Calculated properties

1. Ti in place of Ga at the 180° domain wall on (21-30) in wurtzite GaN, an IDB* with a kink every 2½ cells, whose step moves those kinks, charge +1, one defect per 87 Å² of wall: PBEsol on r2SCAN+rVV10 geometries (remark: not checked against measurements; uncorrected for its images' field, which can attract the wall) barrier to the wall stepping through the defect in the more favorable direction 0.848 eV, E_b (wall step through the defect, harder direction) 0.851 eV, overall barrier to wall passage through the defect, lower-barrier direction 1.287 eV, highest overall energy barrier for domain-wall motion past the defect in the harder direction 1.287 eV
2. Nb-for-Hf substitution at the (100)-plane 180° ferroelectric domain wall in o-phase (Pca2_1) HfO2, reversed tetragonal distortion with in-register polar layers, q = +1, site (0, 0, 0) of the nonpolar parent cell, 51 Å² of wall per defect, wall motion via oxygen crossing the cation plane: r2SCAN on r2SCAN+rVV10 geometries (remark: not checked against measurements; uncorrected for its images' field, which can attract the wall) barrier to the wall stepping through the defect in the more favorable direction 0.128 eV, E_b (wall step through the defect, harder direction) 0.187 eV, overall barrier to wall passage through the defect, lower-barrier direction 0.186 eV, highest overall energy barrier for domain-wall motion past the defect in the harder direction 0.188 eV
3. indium substituting for aluminum at the 180-degree domain wall on (21-30) in wurtzite AlN, IDB* domain wall, kink-to-kink distance 2½ cells, step carried by the kinks already present, charge state q = 0, planar defect density of 1 per 123 Å² of wall: r2SCAN+rVV10 (remark: not checked against measurements) barrier to the wall stepping through the defect in the more favorable direction 1.384 eV, E_b (wall step through the defect, harder direction) 1.394 eV, overall barrier to wall passage through the defect, lower-barrier direction 1.705 eV, highest overall energy barrier for domain-wall motion past the defect in the harder direction 1.718 eV, domain-wall motion barrier without the defect, for the same wall area 1.518 eV